trigonal Te(0001), 6.0-Å-thick slab by HSE06 → electron affinity (EA) 4.8 eV; vs expt.: Te (hexagonal, P3121): electron affinity 4.44 eV
Ga<sub>2</sub>TeSe (space group Cm), two-dimensional crystal, number of layers: 2 by r2SCAN+D3(BJ) (remark: doubtful) → electron affinity (EA) 3.8 eV
cuprite-type Ag<sub>2</sub>O(111), 10.9-Å-thick slab by HSEsol → electron affinity (EA) 4.3 eV
Sn<sub>2</sub>SSe(100) (space group Pmn2<sub>1</sub>), 4.1-Å-thick slab by vdW-DF → electron affinity (EA) 4.0 eV